Calculated properties

At the r2SCAN-D4/SMD//B3LYP-D4 level, the aqueous oxidation of the Si-Si bond of SiF3-SiH2SiH3 (a cluster model of silicon) by peracetic acid (3 further explicit waters, etchant at 1 mol/L, multistep oxidation) (remark: this method missed its lab check; the change with temperature is unreliable) shows a log10 of the Eyring rate constant per bond (s⁻¹) at 80 °C and 1 M etchant of 7.8.
According to HSE06, substitutional iridium on the titanium site in rutile titanium(IV) oxide (P4₂/mnm, #136) (charge 0, spin 1/2, about C2h symmetry, nucleus: Ti with 6 O at 1.92 to 1.99 Å, 3.59 Å from the atom with the most spin, mean of 4 alike) (remark: hardly checked against measurements for such a metal) has a ⁴⁷Ti hyperfine matrix eigenvalue with the smallest absolute value of 0.25 MHz, a principal titanium-47 hyperfine parameter of intermediate magnitude of 0.51 MHz, a ⁴⁷Ti principal hyperfine coupling constant (largest in magnitude) of 0.72 MHz and a core-polarization contribution to the ⁴⁷Ti isotropic hyperfine coupling of 0.18 MHz.
At the r2SCAN+rVV10 level, O₃ adsorbed on tetragonal SrTiO₃(001) with a hydroxylated SrO termination carrying 3.3 OH shared between two Sr atoms and 3.3 lattice OH per square nanometre (associative (non-dissociative) adsorption at 0.83 nm⁻²) (remark: the gap nearly closes, so it's sensitive to the cell and method; the real surface's reconstruction is left out; the surface is metastable, as it has a lower form; at best metastable, as a reacted form is lower in r2SCAN+rVV10) shows a surface deformation energy of 0.47 eV, an adsorbate distortion energy of 0.19 eV, an interaction energy of adsorbate and substrate frozen in their adsorbed geometries of -1.68 eV, a nonlocal dispersion contribution to the adsorption energy of -0.19 eV, a zero-point vibrational energy difference upon adsorption of 0.02 eV and a highest-frequency harmonic mode of the adsorbate of 1064 1/cm.
According to rev-vdW-DF2//r2SCAN+rVV10, the reaction GaCl3(PEt3)2* + 3 H* (on O) → Ga vacancy holding 3 H + GaCl3(PEt3)2(g) at a top Ga atom (originally bonded to 3 O) on bare (010) surface of β-Ga₂O₃ (1.37 nm² slab cell) (remark: not checked against measurements; a state may be metastable; crowded by its periodic images; the surface is metastable, as it has a lower form) has a desorption energy (E_des) of the etch product of 2.48 eV.
At the LAK on r2SCAN geometries level, a Ga atom (bonded to 4 O; 3.95 Å from the defect) at an O vacancy with one H 2.6 Å away (charge -1; as H on metal; the missing O was bonded to 2 In and 2 Zn; the metals nearest to the vacant site are Zn at 1.6 Å, In at 1.9 Å, In at 2.1 Å, Zn at 2.5 Å and Zn at 3.5 Å) in amorphous mixed oxide of indium, gallium and zinc in the atomic proportions 2:1:1 (remark: such values missed their lab check; a learned potential made the glass; metals trap two of the electrons, and in HSE06 such forms are almost never as stable as charge +1) shows a nuclear quadrupole coupling constant C_Q of ⁷¹Ga of 17.6 MHz.
According to r²SCAN, an O atom (bonded to 1 In, 1 Ga and 2 Zn; 2.79 Å from the defect) at an O vacancy with one H 2.7 Å away (charge -1; as H on metal; the missing O was bonded to 1 In and 3 Zn; the metals nearest to the vacant site are Zn at 1.6 Å, Zn at 1.8 Å, In at 2.0 Å, Zn at 2.2 Å and Zn at 3.1 Å) in amorphous mixed oxide of indium, gallium and zinc in the atomic proportions 5:1:6 (remark: not checked against measurements; a learned potential made the glass; it may ionize in a larger cell; metals trap two of the electrons, and in HSE06 such forms are almost never as stable as charge +1; without the cell's charged background, about 0.2 eV higher per unit of positive charge; with the core hole its sign may differ) has an initial-state O 1s core-level shift (CLS) from the mean O binding energy in the defect-free film of 0.49 eV and an initial-state O 1s core-level shift (CLS) from the same atom's binding energy in the pristine structure of -0.02 eV.
According to PW6B95-D3(BJ)//ωB97X-D3(BJ), the reactant complex of the gas-phase abstraction Pt(MeCp)(CH3)3 + F → Pt(cyclo[C(CH2)CHCHCHCH])(CH3)3 + HF (total electron spin 1/2) (remark: not checked against measurements) has an enthalpy minus the summed enthalpies of the isolated reactants, all at 298 K of -184.3 kJ/mol.
According to r2SCAN+rVV10, the reaction Ge-Ge + H2O → Ge-OH + H-Ge of one molecule with one Ge-Ge bond in amorphous phase of GeSe (at one 2.59 Å bond picked for a low transition state and for a low product, with the attacked Ge bonded to 2 Se and 1 Ge, and the leaving Ge to 3 Se and 1 Ge at angles of 107°, 116° and 122° to the bond, at the transition state) (remark: a learned potential made the glass; the highest of 2 saddles) has a Bader charge on the attacked Ge atom of 0.85 e, a net Bader charge on the departing Ge of 0.64 e, a QTAIM charge of the molecule's O atom of -1.31 e and a QTAIM charge of the transferred H atom of 0.63 e.
According to r²SCAN, substitutional iridium on the silicon site in silicon carbodiimide nitride (Aea2, #41) has a nearest-neighbour Ir–N distance, charge state -1 of 2.00 Å, a displacement of Ir from the lattice site in charge state -1 of 0.48 Å, a nearest-neighbour Ir–N distance, charge state -2 of 1.97 Å, a displacement of Ir from the lattice site in charge state -2 of 0.79 Å, a nearest-neighbour Ir–N distance, charge state -3 of 1.93 Å and a displacement of Ir from the lattice site in charge state -3 of 0.89 Å.
According to HSE06 on r2SCAN geometries, an O atom (bonded to 4 Zn; 3.68 Å from the defect) at an O vacancy (charge +2; the missing O was bonded to 1 Ga and 3 Zn; nearest metals Ga at 1.8 Å, Zn at 2.2 Å, Zn at 2.3 Å, Zn at 2.3 Å and Zn at 3.1 Å) in amorphous oxide of Ga and Zn in the atomic ratio 1:2 (remark: such values missed their lab check; a learned potential made the glass) has an electric quadrupole coupling constant C_Q of the O-17 nucleus of -2.35 MHz.
At the rev-vdW-DF2 level, the reaction Al(N(CH3)2)2(Me-amd)* → Al(N(CH3)2)2* + Me-amd* on Al-terminated NiAl(100) (Me-amd: N,N'-dimethylacetamidinate) (remark: this method puts whole depositions too far uphill) shows a reaction energy relative to isolated adsorbed species, without coadsorbate interactions of -0.27 eV.
According to r2SCAN+rVV10, one H2O molecule in amorphous phase of La₂Si₂O₇ (at one cell's bottleneck, in a ring of 2 La, 3 Si and 5 O atoms, centred 1.29 Å from the nearest atom of the undisturbed glass, closest contact H to O 1.82 Å, at the transition state) (remark: a learned potential made the glass; bonds of the glass change; for the intact gas, which may also react with the glass; a lower path may be missing) has a 7th highest harmonic frequency of the guest (host atoms fixed) of 350 1/cm and a 8th highest harmonic frequency of the guest (host atoms fixed) of 290 1/cm.
At the r²SCAN level, Mg on Sn's site in rutile SnO2 (P42/mnm) (net spin 1 μB at charge -1 and 0 μB at charge -2) (remark: such energies were too low in their lab check) shows a vertical PL energy, conduction band electron captured by the defect at q = -1 of 0.78 eV and a vertical optical ionization energy, hole to the valence band, initial charge state -1 of 0.99 eV.
According to r2SCAN+rVV10, a gain peak (mostly the Si-H stretch of SiH bonded to two Ge and Si) in the infrared difference spectrum (after less before, reacting groups only, field normal to the surface, 20 cm-1 line width) of the step GeH4(g) → GeH3* + H* (at the two atoms of one dimer (bare Si and bare Si)) on bare Si₀.₅Ge₀.₅(001)-2×1 (2.5 nm² per periodic cell) (remark: not checked against measurements; the product may have lower forms) has an IR intensity gained per cell (single-line equivalent at equal height) of 16 km/mol.
According to r²SCAN, an O atom (bonded to 2 In and 2 Zn; 3.88 Å from the defect) at interstitial H (charge +1; as a hydroxyl; nearest metals In at 2.6 Å, Ga at 2.6 Å, In at 2.7 Å, In at 3.1 Å and In at 3.2 Å) in amorphous mixed oxide of indium, gallium and zinc in the atomic proportions 2:1:3 (remark: such values missed their lab check; a learned potential made the glass; includes a lasting rearrangement of the glass) has an electric quadrupole coupling constant C_Q of the O-17 nucleus of -3.11 MHz and a quadrupolar asymmetry parameter ηQ of 0.24.
At the HSE06 level, Ga vacancy near the interface of coherently strained Al₀.₂₅Ga₀.₇₅N on GaN(0001) (d = 6.2 Å into GaN from interface 1, the (0001) (Ga-polar) face of GaN against Al₀.₂₅Ga₀.₇₅N, 4-fold N coordination, Fermi level at the GaN valence-band maximum, vs. α-Ga) (remark: one site in one model; the defect moves or rebonds away from this site; a hybrid's energy for a metal is a doubtful reference; not checked against measurements) shows an E^f (q = +4) of 5.20 eV, an E^f (q = +3) of 5.29 eV and an E^f (q = +2) of 6.18 eV.
According to PBEsol on r2SCAN geometries, vacancy-mediated cobalt diffusion in gold dialuminide (Fm-3m, #225) (replacing aluminum, with an aluminum-site vacancy as its partner) (remark: not checked against measurements) has a vacancy–solute binding energy, positive for attraction of 0.60 eV.
According to TASK, interstitial H near the interface of SiO2 on the polar faces of GaN (1.6 Å into the amorphous SiO2 from interface 1, the Ga face, (0001), of GaN against SiO2, bonded to 1 O at charge +1, bonded to 1 Ga at charge -1) (remark: one site in one model; a metastable level in HSE06; the H stays a proton, with its electrons on the stack's own atoms; the same calculation in HSE06 missed its lab check) has a defect transition level (+1/0) above EV of GaN of 2.43 eV and a defect transition level (0/-1) above EV of GaN of 1.11 eV.
At the G0W0@ωB97X-D3(BJ)//ωB97X-D3(BJ) level, gaseous CrO2I2 (name: diiododioxochromium) (remark: not checked against measurements) shows a binding energy of the occupied level numbered 1 from the HOMO, degenerate sets counted once of 9.9 eV, a binding energy of the occupied level numbered 2 from the HOMO, degenerate sets counted once of 10.2 eV, a binding energy of the occupied level numbered 3 from the HOMO, degenerate sets counted once of 10.5 eV, a binding energy of the occupied level numbered 4 from the HOMO, degenerate sets counted once of 11.1 eV, a binding energy of the occupied level numbered 5 from the HOMO, degenerate sets counted once of 11.8 eV and a binding energy of the occupied level numbered 6 from the HOMO, degenerate sets counted once of 12.3 eV.
According to binary-encounter-Bethe (BEB) theory on G0W0 levels//ωB97X-D3(BJ), gaseous Sn(OH)(OiPr) (name: hydroxo(isopropoxo)tin) (remark: not checked against measurements) has an electron-impact total ionization cross section (TICS) at 70 eV of 16.5 Å², an electron-impact total ionization cross section (TICS) at 100 eV of 16.2 Å², an electron-impact total ionization cross section (TICS) at 200 eV of 12.9 Å², an electron-impact total ionization cross section (TICS) at 500 eV of 7.61 Å² and an electron-impact total ionization cross section (TICS) at 1000 eV of 4.62 Å².
According to r²SCAN, an O atom (bonded to 4 Ga; to 3 Ga without the defect; 3.07 Å from the defect) at an O vacancy (charge 0; the missing O was bonded to 3 Ga and 1 Zn; nearest metals Ga at 1.6 Å, Ga at 1.8 Å, Ga at 2.1 Å, Zn at 2.7 Å and Ga at 3.5 Å) in amorphous oxide of Ga and Zn in the atomic ratio 5:1 (remark: such values missed their lab check; a learned potential made the glass; the sign means little, as η is near 1) has an electric quadrupole coupling constant C_Q of the O-17 nucleus of 2.36 MHz and a quadrupolar asymmetry parameter ηQ of 0.91.
At the r²SCAN level, an O atom (bonded to 2 Ga and 2 Zn; to 2 Ga and 1 Zn without the defect; 2.68 Å from the defect) at an O vacancy holding two H (charge +2; as one H on metal and a hydroxyl; the missing O was bonded to 2 Ga and 1 Zn; nearest metals Zn at 1.7 Å, Ga at 1.8 Å, Ga at 3.0 Å, Ga at 3.1 Å and Ga at 3.6 Å) in amorphous oxide of Ga and Zn in the atomic ratio 1:1 (remark: such values missed their lab check; a learned potential made the glass; includes a lasting rearrangement of the glass) shows an electric quadrupole coupling constant C_Q of the O-17 nucleus of 2.59 MHz and a quadrupolar asymmetry parameter ηQ of 0.63.
At the r²SCAN level, substitutional scandium on the aluminum site in ordered Ga₀.₇₅Al₀.₂₅P (P-43m, #215) (atomically ordered alloy) shows a Q_Bader(Sc), q = 0 of 1.72 e.
At the rev-vdW-DF2 level, CH₃O adsorbed on Al/Ru-terminated RuAl(110) (slab cell with a surface area of 1.01 nm²) (remark: not checked against measurements; the surface itself rearranges) shows an adlayer energy of formation normalized per adsorbate, 9.9 adsorbates per nm², reference gases CH₄, H₂O and H₂ of 0.53 eV, an adlayer energy of formation normalized per adsorbate, 10.9 adsorbates per nm², reference gases CH₄, H₂O and H₂ of 0.65 eV and an adlayer energy of formation normalized per adsorbate, 11.8 adsorbates per nm², reference gases CH₄, H₂O and H₂ of 0.78 eV.
According to HSE06 on r2SCAN+rVV10 geometries, monoclinic P21/c HfO₂ with uncompensated V_O on 3.12% of the O sites (pseudomorphic to the polar phase's (111) plane biaxially strained by +2%, adopting its own minimum-energy orientation, Hf₃₂O₆₂ cell) (remark: not checked against measurements) has a relative energy (polar Pca2_1 film = 0) of 4.5 meV per formula unit.
At the DLPNO-CCSD(T)/CBS//B3LYP-D4 plus ωB97M-V/SMD solvation level, the aqueous cleavage of the Si-O bond of SiF3-OSi(OH)3 (a cluster model of SiO2) by F⁻ (1 further explicit water, etchant at 1 mol/L, associative path) (remark: this method missed its lab check; with so few waters the barrier may be far off) shows a Δ‡G at 25 °C (greatest increase from the reactants or any preceding local minimum) of 81.0 kJ/mol and a log10 of the Eyring rate constant per bond (s⁻¹) at 25 °C and 1 M etchant of -1.4.
At the PBEsol level, the band of the symmetric W-F stretch of F bonded to W (one mode per cell) at the reacting site after the step O-WF5* + H2O → O-WF4(OH)* + HF (earlier: WF6 binds at O-H and loses F as HF) on amorphous InGaZnO₄ with 6.9 OH/nm² (1.2 nm² per periodic cell) (remark: such values missed their lab check in r2SCAN+rVV10; one small patch, and a learned potential made the glass; the product may have lower forms) shows a harmonic vibrational frequency of 638 1/cm.
At the TASK on r2SCAN+rVV10 geometries level, 2H-MoS₂ (P63/mmc) substitutionally doped with phosphorus to 5.8×10²⁰ cm⁻³ (1.56% of the sulfur sites) (non-SOC calculation, bulk layered phase, ordered array of charge-neutral dopants, undoped lattice constants from r2SCAN+rVV10) (remark: not checked against measurements) shows an E_VBM − EF of the pure host at equal hole concentration with a homogeneous compensating background charge of 0.334 eV.
According to RPBE//r2SCAN+rVV10, the etch step (*Si)SiF3 + Br(g) → *Si• + SiBrF3(g) (Br• breaking the last Si-Si back bond; once the site has reacted with 2 F2) on silicon (100)-(2×1) with a single fluorine on each dimer atom (1.18 nm² slab cell) (remark: r2SCAN+rVV10 missed its lab check on barriers; a barrierless path may exist; its electronic state is in doubt; semilocal DFT tends to lower or remove radicals' barriers) has a reverse activation barrier relative to the adsorbed products of 2.57 eV and an overall barrier including desorption (largest rise from any state to a later one) of 0.41 eV.
At the LDA on r2SCAN+rVV10 geometries level, a free-standing (001) film of 8 cation layers cut from tetragonal (P42/nmc) Hf0.5Zr0.5O2 (indexed on a 3.6 × 3.6 × 5.2 Å cell, Hf and Zr in alternate planes, with 2 × (O replaced by 2 F) on each face per 26 Å² cell) (remark: not checked against measurements; it may have no barrier to the lower form; only metastable) shows a specific surface energy (mean of both faces, relative to the crystal and free HF and H2O at 0 K) of -1.0 J m-2, an excess energy over the bulk monoclinic (P21/c) polymorph and free HF and H₂O molecules at 0 K of -110.5 meV per cation, a ΔE_rxn per O exchanged for 2 F (clean-slab reference, HF consumed, H₂O formed, negative if favored) of -2.148 eV and an absolute value of the vacuum-level discontinuity across the film of 0.04 eV.
At the rev-vdW-DF2 level, Si(OEt)4 adsorbed on bare Cu(100) (associative (non-dissociative) adsorption at 0.99 nm⁻²) (remark: the same calculation in r2SCAN+rVV10 missed its lab check) shows an adsorption energy, defined as E(adsorbate/surface) − E(surface) − E(free adsorbate) of -1.10 eV.
At the rev-vdW-DF2 level, the band of the Si-O stretch of OH bonded to Si (mixed with the motion of the slab's own bonds; bend of OH bonded to Si; 2 modes per cell) at the reacting site before the step O-SiMe3* + InMe3 → O-InMe2* + SiMe4 (earlier: SiMe3(NMe2) binds at O-H and loses NMe2 as HNMe2) on α-cristobalite SiO₂(101) slab bearing 4.9 single silanols (≡Si-OH) per square nanometer of surface (1.6 nm² per periodic cell) shows a mean internuclear distance r of the bonds taking part in the stretch of 1.638 Å.